Task: estimate the ωB97X-D3(BJ) result for the gas-phase oxidative addition Ir(EtCp)(CO) + H2O → IrH(EtCp)(OH)(CO).
Answer: first reactant's Hirshfeld charge on iridium 0.02 e, reacting O-H bond distance in reactant 2 0.96 Å, Mayer's bond order for the reacting oxygen-hydrogen bond in the second-listed reactant 1.00 and Hirshfeld atomic charge q(O) in the second reactant -0.33 e